* baddeleyite (ZrO2), W on the Zr site (W_Zr), total magnetic moment 2 μB for q = 0 and 3 μB for q = -1: DD-r2SCAN (remark: the host also self-traps holes; such values missed their lab check) vertical PL energy, valence band hole captured by the defect at q = -1 3.79 eV
* CHNH2(a) → NH2(a) + CH(a), NiSi(111), Ni/Si termination: r2SCAN+rVV10//rev-vdW-DF2 (remark: the same calculation in rev-vdW-DF2 missed its lab check) Ea from the adsorbed reactant 0.74 eV
* Ge in No. 227, slip by 1/2[1-10] on the (111) plane, on the shuffle plane, slip plane stretched equibiaxially by 2%: LDA on r2SCAN geometries (remark: not checked against measurements) unstable stacking energy, atoms relaxed only perpendicular to the fault plane 1298 mJ/m²
* polar dissociation of gaseous TiCl3(OSiH3) under electron impact (negative ion: TiCl3⁻, positive ion: rearranged SiH3O⁺): r2SCAN-D4//ωB97X-D3(BJ) (remark: not checked against measurements) thermochemical threshold at 0 K 9.39 eV
* Ru adatom on a free-standing 1H-WSe2 monolayer containing a single top-layer Se vacancy: HSE06+rVV10 on r2SCAN+rVV10 geometries (remark: not checked against measurements; from below, a trap on the path costs more to leave; assumes that the spin changes freely) permeation barrier through the sheet from the upper side, relative to the adsorption site where the atom lands 4.10 eV, ΔE‡ for upward passage through the sheet, relative to the landing site on the lower face 1.27 eV
* gaseous SiFCl3⁻, doublet, anion of: trichlorofluorosilane: ωB97X-D3(BJ) lowest Hirshfeld atomic spin density among the Cl atoms 0.06, max. Hirshfeld spin on any one Cl atom 0.19
* a-Si:H with 10 at.% H (H12Si108 model), one H2O molecule: transition-state theory on PBE0-D3(BJ) on r2SCAN+rVV10 geometries (remark: not checked against measurements; a learned potential made the glass; may hold only below about 10^4 Pa; for the intact gas, which may also react with the glass; uncertain by an order of magnitude or more; a real film may be far more permeable; in some cells the gas is partly an ion, which semilocal DFT favours, or a lower path may be missing, or what the saddle joins is unconfirmed, or one of the path's saddles is unconfirmed, so the barrier may be too low) 5-cell median of log₁₀ permeability at 25 °C in the dilute limit, with permeability in mol·m/(m²·s·Pa) -58.5
* reaction PtCl2(CO)2* + Si* → PtCl(CO)2* + SiCl* on Si-terminated PtSi(011) (axes b < a < c): rev-vdW-DF2 (remark: the saddle has no imaginary mode on a rigid slab) length of the breaking Pt-Cl bond in the transition state 2.37 Å, forming Cl-Si bond distance at the TS 3.01 Å, net Bader charge of the adsorbate at the transition state -1.40 e, zero-point energy correction to the forward activation energy 0.00 eV
* an isolated pair of neutral Sn and Hg atoms, lowest electronic state found, classical scattering by the repulsive part of the potential, by centre-of-mass energy: scalar-relativistic PBE0 (remark: not checked against measurements) transport cross section at 100 eV 5.86 Å², transport cross section at 300 eV 3.87 Å², transport cross section at 1000 eV 2.23 Å², transport cross section at 3000 eV 1.25 Å²
* HfPtSi in No. 62, at the r2SCAN equilibrium geometry, lattice constants ordered b < a < c: PBEsol + Boltzmann transport with a constant relaxation time (remark: the same calculation in r2SCAN missed its lab check on Hall coefficients for a constant mean free path; the mean Hall coefficient's sign depends on the scattering that is assumed) weak-field ordinary Hall coefficient at 295 K with the magnetic field along the a axis -121 ×10⁻¹⁰ m³/C, low-field Hall coefficient R0 for H ∥ b at T = 295 K 47.8 ×10⁻¹⁰ m³/C, weak-field ordinary Hall constant at 295 K for a c-axis field (positive if hole-like) 13.5 ×10⁻¹⁰ m³/C, direction-averaged ordinary low-field Hall coefficient RH at 295 K (negative for electrons) -19.9 ×10⁻¹⁰ m³/C
* interstitial H in amorphous InGaZnO4 of low density (5.53 g/cm³): HSE06 (remark: a learned potential made the glass; not checked against measurements) standard deviation over sites of the lowest single-hop barrier for proton transfer to another O, charge +1 0.30 eV
* bare Co(0001), reaction Ru(tmm)(CO)3 → Ru(tmm)(CO)2* + CO* (Ru(tmm)(CO)3 = tricarbonyl(trimethylenemethane)ruthenium), 0.84 nm² cell, gas at 10 Pa: transition-state theory on optB88-vdW//r2SCAN+rVV10 (remark: r2SCAN+rVV10 missed its lab check on sticking probabilities; the adsorbed molecule has a nearly broken bond; the product can fall back, so it assumes a further step that takes 1 s) base-10 logarithm of the per-site net rate in s⁻¹ at 150 °C, assuming no competing reactions 2.7, base-10 logarithm of the per-site net rate in s⁻¹ at 250 °C, assuming no competing reactions 2.0, base-10 logarithm of the per-site net rate in s⁻¹ at 350 °C, assuming no competing reactions 1.6, base-10 logarithm of the per-site net rate in s⁻¹ at 450 °C, assuming no competing reactions 1.3
* unsupported (010) nanosheet comprising 6 cationic layers of orthorhombic Pbcn-HfO2, clean slab, indexed to a 4.9 × 5.7 × 5.2 Å bulk cell: one-shot HSE06 on r2SCAN+rVV10 orbitals and geometries (remark: not checked against measurements; the k-mesh can miss a band edge) electron affinity measured from the bulk EC to the mean of the two surface vacuum levels 1.98 eV
* bare (111) face of copper, reaction [C2H5S]* + HfCl4 → Cl* + [C2H5S]HfCl3 at a full inhibitor layer of ethanethiol (bound by EtSH → C2H5S* + ½ H2; 6.1 per nm²), slab cell with a surface area of 1.48 nm²: r2SCAN+rVV10 Bader partial charge on the reacting Cu atom in the transition-state structure 0.15 e, Bader partial charge on the reacting S atom in the transition-state structure -0.52 e, Bader partial charge on the reacting Hf atom in the transition-state structure 2.39 e, Bader partial charge on the reacting Cl atom in the transition-state structure -0.62 e
* a-InGaZnO (In:Ga:Zn = 3:1:1), Zn atom (neighbours O at 1.96, 2.01 and 2.04 Å; H at 1.69 Å; nearest metal In at 3.10 Å; 1.69 Å from the defect) at an O vacancy holding two H (charge 0; as two H on metals; the missing O was bonded to 2 In and 2 Zn; nearest metals Zn at 1.9 Å, In at 2.2 Å, Zn at 2.5 Å, In at 2.5 Å and Zn at 3.0 Å): r2SCAN ΔSCF (remark: not checked against measurements; a learned potential made the glass) Zn 2p core-level binding energy shift relative to the Zn average in the defect-free film -0.01 eV
* pair of neutral Be and Cu atoms in vacuum, lowest-energy state found, separate α and β spatial orbitals: scalar-relativistic r2SCAN ⟨S²⟩ value at R = 1.4 Å 0.77, ⟨S²⟩ value at R = 1.5 Å 0.77, ⟨S²⟩ value at R = 1.6 Å 0.77, ⟨S²⟩ value at R = 1.8 Å 0.77
* amorphous SiO2 with 4.1 OH per nm², reaction O-SiHCl2* + H2O → O-SiHCl(OH)* + HCl (co-reactant's ligand exchange; following O-H* + SiHCl3 → O-SiHCl2* + HCl; the grafted Si is bonded to one O of the surface), 1.45 nm² cell: ωB97M-V//r2SCAN+rVV10 (remark: not checked against measurements; one patch of a glass that a learned potential made) energy of adsorption before reaction, with negative values for bound states -0.52 eV, reaction energy with both reactants and products at infinite separation -0.22 eV, reaction energy from separated reactants to separated products, best site found -0.27 eV, reaction energy ΔE, separated reactants → adsorbed products (before desorption) -0.56 eV, E_des of the gaseous product 0.35 eV
* Gd-doped wurtzite GaN with Gd on 4.17% of cation sites, unstressed single-domain crystal, disorder represented by a single Ga46Gd2N48 quasirandom cell: r2SCAN (remark: the same calculation in r2SCAN+rVV10 missed its lab check) piezoelectric coefficient d33 3.1 pm/V, piezoelectric coefficient d31 -1.6 pm/V, piezoelectric coefficient d15 -3.3 pm/V, d33,f of a substrate-clamped film along the c axis 2.22 pm/V
* pair of neutral He and Ca atoms in vacuum, lowest-energy state found, separate α and β spatial orbitals: scalar-relativistic r2SCAN ⟨S²⟩ value at R = 2 Å 0.00, ⟨S²⟩ value at R = 2.2 Å 0.00, ⟨S²⟩ value at R = 2.4 Å 0.00, ⟨S²⟩ value at R = 2.6 Å 0.00, ⟨S²⟩ value at R = 2.8 Å 0.00, ⟨S²⟩ value at R = 3 Å 0.00
* polar orthorhombic (Pca21) ZrO2 with Ce on 6.25% of the cation sites, (001) film at +1% biaxial strain, one quasi-random Zr30Ce2O64 cell, single domain, axis 1 the long one and 3 along the polarization as counted from fluorite: PBEsol (remark: not checked against measurements) piezoelectric stress coefficient e33 -1.96 C/m2, piezoelectric stress coefficient e31 -2.07 C/m2, piezoelectric stress coefficient e32 -1.91 C/m2, piezoelectric stress coefficient e15 -0.35 C/m2, piezoelectric stress coefficient e24 0.70 C/m2
* gas-phase reaction MoOCl4 + N2H4 → MoO(NH2NH)Cl3 + HCl: CCSD(T)//ωB97X-D3(BJ) (remark: the same calculation in ωB97M-V missed its lab check on transition metals' reaction enthalpies) H(products) − H(reactants) at 298 K -67.1 kJ mol⁻¹
* wurtzite AgI, 180° domain wall, (21-30) wall plane, IDB* wall with one kink per 2.5 unit cells, moving by kink propagation, +3% biaxial strain in the basal plane: HSE06 on r2SCAN+rVV10 geometries (remark: not checked against measurements) domain wall energy per unit area 73.8 mJ/m², areal energy barrier for rigid domain-wall motion by one step 9.3 mJ/m²
* (OH + H)/Si(100)-(2×1) (one pair per dimer, all OH on one side of the row), O atom (in a molecule with no bond to the surface; bonded to H and C; donating an H bond to O) of intact adsorbed HCOOH, surface concentration Γ = 0.85 nm⁻²: r2SCAN ΔSCF on r2SCAN+rVV10 geometries (remark: not checked against measurements; at best metastable, as a reacted form is lower; less sure, as electrons probably drifted into a level that the hole pulls down) ΔBE(O 1s) vs. O bonded to H and C in HCOOH(g) -2.42 eV, final-state (screening) part of the O 1s shift (relative to O bonded to H and C in gaseous HCOOH) -1.97 eV
* wurtzite GaN in P63mc, Re on Ga's site: r2SCAN Bader charge of the Re atom in charge state +4 2.37 e, Bader charge of the Re atom in charge state +3 2.17 e, Bader charge of the Re atom in charge state +2 1.97 e, Bader charge of the Re atom in charge state +1 1.67 e, Bader charge of the Re atom in charge state 0 1.34 e